DFT results

IrNiSi₂ (010) (Pmc2₁), 6.0 Å film / r²SCAN / surface formation energy: 2.90 J m-2
NbTiO₄ (100) (I4̄m2), 3.9 Å film / GGA-PBE (remark: doubtful: it includes the strain energy of another functional's geometry) / surface formation energy: 0.56 J m-2
CoCu₂Ti (110) (P4mm), 4.3 Å film / GGA-PBE / work function Φ: 4.34 eV
MgCdSn2O6 (R3), neutral Sn vacancy (site 2 of 2), 40-atom cell, from the pure elements / SevenNet-l3i5 (machine-learned potential) / ΔE_f: 9.72 eV
Na₆AuAgO₄ (Cmmm) / r²SCAN / conduction-band effective mass: 1.15 m₀
V₃BiSb (R3̄m) / r²SCAN / formation energy: -0.02 eV/atom
SnTe₂ (tin ditelluride) (I4₁/amd), neutral Cu in an interstitial position, 24-atom cell / r²SCAN / largest atomic shift in the host crystal: 0.086 Å
ordered Ta₀.₅Nb₀.₅C (R3̄m), neutral Nb monovacancy, 28-atom cell, from the pure elements / SevenNet-l3i5 (machine-learned potential) / ΔE_f: 3.75 eV
Ni₃P₂Cl₂ (C2/m) / GGA-PBE / bulk modulus B_0: 80 GPa
ordered Cd₀.₇₅Hg₀.₂₅Te (P4̄3m) / LDA / Hill shear modulus: 15.68 GPa / modulus of elasticity (Hill average): 42.35 GPa / energy of mixing ΔE_mix (reference states: CdTe and HgTe, both in space group F4̄3m): 2.750 meV per atom / Voigt-Reuss-Hill Poisson ratio ν_VRH: 0.351 / v_L (polycrystal): 3.201 km s⁻¹ / isotropic aggregate V_S: 1.535 km s⁻¹
MnP-type palladium monosilicide / GGA-PBEsol / formation energy: -0.61 eV/atom [experiment: formation enthalpy -57.7 kJ/mol (298 K)]
Ba2CaOsO6 (Fm-3m), Cs substituting for Ba, 1 in 8 / GGA-PBEsol (remark: not the ground state) / total magnetic moment per cell: 5.247 μ_B / max. atomic spin moment m_s: 0.816 μ_B
CoNiAs₂ (112̄0) (P3̄m1), 7.2 Å film / LDA / average DOS within approximately ±0.2 eV of the Fermi level: 0.641 states/eV per atom
cubic perovskite cesium cadmium fluoride (Pm3̄m), neutral Cu in an interstitial position, 40-atom cell, from the pure elements / PET-OMat-S (machine-learned potential) / ΔE_f: 2.81 eV
ordered Ga₀.₅Al₀.₅N (Pmn2₁), Si-for-Ga substitution, 1 in 8 / LDA / computed maximum gap around the Fermi energy: 3.055 eV / computed ε(lowest unoccupied) − ε(highest occupied): 0.000 eV
B2 AlRu (Pm-3m), Cu substituting for Ru, 1 in 16 / GGA-PBE / substitution energy E_sub: 0.18 eV